First-principles data

We ran DFT-r2SCAN on chalcopyrite MgSiN<sub>2</sub> [I-42d, tetragonal] (at 300 K) and found that its κ<sub>L</sub> along a in a single 100 nm grain is 30 W/mK, its intragranular κ<sub>lat</sub> along the b axis (grain size 100 nm) is 30 W/mK and its intragrain lattice thermal conductivity along c for a grain size of 100 nm is 26 W/mK.

We ran DFT-r2SCAN on Sr<sub>2</sub>VN<sub>3</sub> [C2/c, monoclinic] (at 600 K) and found that its κ<sub>L</sub> along a in a single 100 nm grain is 1.5 W/mK, its intragranular κ<sub>lat</sub> along the b axis (grain size 100 nm) is 0.86 W/mK and its intragrain lattice thermal conductivity along c for a grain size of 100 nm is 1.0 W/mK.

When Ga2TeSeS [Cc] (T = 300 K) is calculated with r2SCAN+rVV10, the κ<sub>L</sub> along a in a single 100 nm grain is 2.5 W/mK, the intragranular κ<sub>lat</sub> along the b axis (grain size 100 nm) is 2.0 W/mK and the intragrain lattice thermal conductivity along c for a grain size of 100 nm is 3.3 W/mK.

When YGeF<sub>7</sub> [P2<sub>1</sub>/c, monoclinic] (at 600 K) is calculated with DFT-r2SCAN, the κ<sub>L</sub> along a in a single 100 nm grain is 1.6 W/mK, the intragranular κ<sub>lat</sub> along the b axis (grain size 100 nm) is 1.6 W/mK and the intragrain lattice thermal conductivity along c for a grain size of 100 nm is 1.7 W/mK.

We ran DFT-r2SCAN on BaTh(PO4)2 [C2/c] (T = 300 K) and found that its κ<sub>L</sub> along a in a single 100 nm grain is 0.91 W/mK, its intragranular κ<sub>lat</sub> along the b axis (grain size 100 nm) is 1.5 W/mK and its intragrain lattice thermal conductivity along c for a grain size of 100 nm is 1.3 W/mK.

We ran DFT-r2SCAN on Ba<sub>4</sub>OF<sub>6</sub> [P4<sub>2</sub>/nmc, tetragonal] (at 300 K) and found that its κ<sub>L</sub> along a in a single 100 nm grain is 2.7 W/mK, its intragranular κ<sub>lat</sub> along the b axis (grain size 100 nm) is 2.7 W/mK and its intragrain lattice thermal conductivity along c for a grain size of 100 nm is 2.5 W/mK.

When Sr3Ge2B6O16 [P-1] (at 600 K) is calculated with DFT-r2SCAN, the κ<sub>L</sub> along a in a single 100 nm grain is 1.9 W/mK, the intragranular κ<sub>lat</sub> along the b axis (grain size 100 nm) is 1.3 W/mK and the intragrain lattice thermal conductivity along c for a grain size of 100 nm is 2.2 W/mK.

When Cs2NaAsO4 [P21/m] (T = 300 K) is calculated with DFT-r2SCAN, the κ<sub>L</sub> along a in a single 100 nm grain is 0.73 W/mK, the intragranular κ<sub>lat</sub> along the b axis (grain size 100 nm) is 0.80 W/mK and the intragrain lattice thermal conductivity along c for a grain size of 100 nm is 0.64 W/mK.

We ran DFT-r2SCAN on Sr<sub>3</sub>GeO<sub>5</sub> [P4/ncc, tetragonal] (at 300 K) and found that its κ<sub>L</sub> along a in a single 100 nm grain is 2.1 W/mK, its intragranular κ<sub>lat</sub> along the b axis (grain size 100 nm) is 2.1 W/mK and its intragrain lattice thermal conductivity along c for a grain size of 100 nm is 1.8 W/mK.

We ran DFT-r2SCAN on Ba<sub>3</sub>Sc<sub>2</sub>O<sub>5</sub>Se [P4/mmm, tetragonal] (at 600 K) and found that its κ<sub>L</sub> along a in a single 100 nm grain is 2.2 W/mK, its intragranular κ<sub>lat</sub> along the b axis (grain size 100 nm) is 2.2 W/mK and its intragrain lattice thermal conductivity along c for a grain size of 100 nm is 0.78 W/mK.

When Ag<sub>2</sub>Ni<sub>3</sub>F<sub>8</sub> [C2/m, monoclinic] (at 300 K) is calculated with r2SCAN+U, the κ<sub>L</sub> along a in a single 100 nm grain is 1.2 W/mK, the intragranular κ<sub>lat</sub> along the b axis (grain size 100 nm) is 1.6 W/mK and the intragrain lattice thermal conductivity along c for a grain size of 100 nm is 1.9 W/mK.

We ran DFT-r2SCAN on MgS [R3m, rhombohedral] (at 600 K) and found that its κ<sub>L</sub> along a in a single 100 nm grain is 9.8 W/mK, its intragranular κ<sub>lat</sub> along the b axis (grain size 100 nm) is 9.8 W/mK and its intragrain lattice thermal conductivity along c for a grain size of 100 nm is 8.7 W/mK.

When Sc6SeO12 [R-3] (at 600 K) is calculated with DFT-r2SCAN, the κ<sub>L</sub> along a in a single 100 nm grain is 2.9 W/mK, the intragranular κ<sub>lat</sub> along the b axis (grain size 100 nm) is 2.9 W/mK and the intragrain lattice thermal conductivity along c for a grain size of 100 nm is 3.4 W/mK.

We ran r2SCAN+U on Ni<sub>9</sub>O<sub>10</sub> [P-1, triclinic] (at 600 K) and found that its κ<sub>L</sub> along a in a single 100 nm grain is 4.7 W/mK, its intragranular κ<sub>lat</sub> along the b axis (grain size 100 nm) is 4.8 W/mK and its intragrain lattice thermal conductivity along c for a grain size of 100 nm is 3.9 W/mK.

We ran r2SCAN+rVV10 on Ca<sub>3</sub>In<sub>2</sub>As<sub>4</sub> [Pnnm, orthorhombic] (at 600 K) and found that its κ<sub>L</sub> along a in a single 100 nm grain is 0.61 W/mK, its intragranular κ<sub>lat</sub> along the b axis (grain size 100 nm) is 0.78 W/mK and its intragrain lattice thermal conductivity along c for a grain size of 100 nm is 1.3 W/mK.

We ran DFT-r2SCAN on SrSi<sub>6</sub>N<sub>8</sub> [Imm2, orthorhombic] (at 600 K) and found that its κ<sub>L</sub> along a in a single 100 nm grain is 5.6 W/mK, its intragranular κ<sub>lat</sub> along the b axis (grain size 100 nm) is 4.6 W/mK and its intragrain lattice thermal conductivity along c for a grain size of 100 nm is 7.6 W/mK.